1. Fr2PdBr6 (Fm-3m), (111) slab, 18.6 Å slab: PET-MAD-S 1.6+D3(BJ) (machine-learned potential) specific surface energy 0.21 J/m^2
2. Ba2La2ZnW2O12 (R-3), neutral La vacancy, 38-atom cell, from the pure elements: HSE06 (remark: doubtful: it includes the strain energy of another functional's geometry) ΔEf 13.95 eV
3. GaAl5P3As3 (Pm), neutral gallium-on-aluminum antisite (site 2 of 5), 24-atom simulation cell: PBE0-1/3 theoretical widest DOS gap near the Fermi level EF 3.200 eV, theoretical occupied-unoccupied gap 3.200 eV
4. UB2C (Pmma): rVV10+SOC D(E) averaged from about 0.2 eV below to about 0.2 eV above EF 1.432 states/eV per atom
5. Pd14CuBi (Amm2), neutral copper-on-palladium antisite (site 1 of 7), vs. pure elements, 32 atoms/cell: PBEsol ΔEf -0.18 eV
6. LuHOSe (P21/m), (010) slab, 3.9 Å slab: r²SCAN ionisation energy 5.13 eV
7. YCoSi (P4/nmm), (100) surface, 3.9 Å film: r²SCAN D(E) averaged from about 0.2 eV below to about 0.2 eV above EF 0.739 states/eV per atom
8. V2ZnN (R-3m), (11-20) slab, 8.6 Å slab: r²SCAN work function Φ 3.79 eV
9. Ba3NiO4 (R-3c): PBEsol maximum site-projected spin moment 1.231 Bohr magnetons
10. Si (P2221), substitutional boron (site 7 of 7), 1/36 substitution: r²SCAN ΔE_sub 1.18 eV
11. Ti3GaN (P4/mbm), (100) slab, 5.7 Å slab: r2SCAN+SOC (remark: doubtful: it includes the strain energy of another functional's geometry) specific surface energy 2.25 J/m^2
12. RuCo4Al5 (P4/mmm): HSEsol D(E) averaged from about 0.2 eV below to about 0.2 eV above EF 0.168 states/eV per atom
13. cubic perovskite CsSrF3, chlorine-for-fluorine substitution, 1/21 substitution: r2SCAN-L (remark: doubtful: it includes the strain energy of another functional's geometry) ΔE_sub 1.90 eV
14. Nb8RuAl3C4 (Imm2), neutral carbon vacancy (site 2 of 2), 32-atom simulation cell: PBEsol D(E) averaged from about 0.4 eV below to about 0.4 eV above EF 0.513 states/eV per atom
15. Pd7B3 (P63mc): r2SCAN+D3(BJ)-ATM D(E) averaged from about 0.4 eV below to about 0.4 eV above EF 0.321 states/eV per atom
16. CoIn6Bi2 (P-62m): MACE-MPA-0 (machine-learned potential) lowest optical phonon frequency at Γ (imaginary shown as negative) 26.41 cm^-1
17. Ni3Sb4O6F6 (I-43m), nitrogen-for-oxygen substitution, 1/12 substitution: r²SCAN (remark: not the ground state; doubtful: two programs disagree under PBEsol) net magnetic moment of the simulation cell (spin only) 11 Bohr magnetons
18. Zr2ZnIn, thin film exposing the (100) face, t_film ≈ 11 Å, surface ∥ parent {110}_tet, Sn replacing the outermost In: PBEsol work function Φ 3.89 eV
19. HgGeSe (P21/m), (100) slab, 3.9 Å slab: HISS+SOC ionisation energy 5.29 eV
20. Ti3TaCoAl5 (P4mm), (110) surface, 5.9 Å film: HSE06 (remark: doubtful: it includes the strain energy of another functional's geometry) specific surface energy 2.05 J/m^2
21. SrZn2Sn2 (P21/m), (100) slab, 18.7 Å slab: PBEsol D(E) averaged from about 0.2 eV below to about 0.2 eV above EF 0.286 states/eV per atom
22. In2Te5 (C2/m), nanosheet, 3-layer-thick film: HISS theoretical Eg^dir 1.980 eV
23. Zn2Ge2Sb3P (C2): AM05 (remark: doubtful: it includes the strain energy of another functional's geometry) heat of formation -0.01 eV per atom
24. V6Mo2Mn (C2/m): MACE-MPA-0 (machine-learned potential) polycrystalline shear modulus in the Voigt-Reuss-Hill approximation 65.75 GPa, VRH-averaged elastic modulus E 179.2 GPa, Poisson's ratio νH in the Hill approximation 0.363, longitudinal wave velocity of the polycrystalline aggregate 6.386 km s⁻¹, polycrystalline shear wave velocity 2.964 km s⁻¹, θD from the mean sound velocity 416.2 K
25. RhNi2Al3 (P4/mmm): HSE06 (remark: doubtful: it includes the strain energy of another functional's geometry) heat of formation -0.92 eV per atom
26. La5As4Bi (I4/mmm): r²SCAN unit-cell edge length a 4.458 Å, unit-cell parameter c 31.43 Å, crystallographic density Dx 6.395 g/cm^3, mean NN distance 3.084 Å, shortest nearest-neighbor distance 3.040 Å
27. Ti5C4O (Immm), (010) slab, 8.5 Å slab: r²SCAN work function Φ 3.49 eV
28. HfZr3C4 (R-3m), N substituting for C (next to 6 Zr), 1 in 16: rev-vdW-DF2 (remark: doubtful: it includes the strain energy of another functional's geometry) ΔE_sub -2.50 eV
29. zircon-type EuCrO4: TASK net magnetic moment μ 1.17 μB/atom
30. VNi2Zn (P4/mmm), aluminum-for-zinc substitution, 1/8 substitution: r2SCAN+SOC D(E) averaged from about 0.4 eV below to about 0.4 eV above EF 0.685 states/eV per atom
31. Pt3Ag2 (I4/mmm): HSE06 theoretical band gap 0.00 eV
32. Pt3Pd2Zn4 (P-3m1), (0001) slab, 8.0 Å slab: HISS (remark: doubtful: it includes the strain energy of another functional's geometry) specific surface energy 1.57 J/m^2